Calculated properties

Within strained cells' stresses (r2SCAN), In4AsP3 in Amm2 is found to have an input longitudinal modulus for the AMSET calculation of 109 GPa. Cu2SiS3 in Cmc21 (temperature: 600, carriers: electrons, doping: 19) was studied in r2SCAN meta-GGA, where its input longitudinal modulus for the AMSET calculation equals 141 GPa. Sr2La2O5 in Cmce was studied in strained cells' stresses (r2SCAN), where its input longitudinal modulus for the AMSET calculation equals 172 GPa. GeBr2F2 in C2/c was studied in strained cells' stresses (r2SCAN+rVV10), where its input longitudinal modulus for the AMSET calculation equals 16 GPa. Within strained cells' stresses (r2SCAN+rVV10), Mg4NaP3 in R-3m is found to have an input longitudinal modulus for the AMSET calculation of 91 GPa. Within strained cells' stresses (r2SCAN+rVV10), Sr3(BO3)As in P63/mmc is found to have an input longitudinal modulus for the AMSET calculation of 118 GPa. Ge2SiS6 in C2/c was studied in strained cells' stresses (r2SCAN+rVV10), where its input longitudinal modulus for the AMSET calculation equals 48 GPa. Zn3Cu2Sb4O16 in P1 was studied in strained cells' stresses (r2SCAN+U), where its input longitudinal modulus for the AMSET calculation equals 111 GPa.